## aqueous [Sn(NH3)5]²⁺, roughly square pyramidal, singlet
B3LYP-D4/C-PCM with no outer waters results
shortest bond length from Sn to ammonia: 2.339 Å
longest bond length from Sn to ammonia: 2.589 Å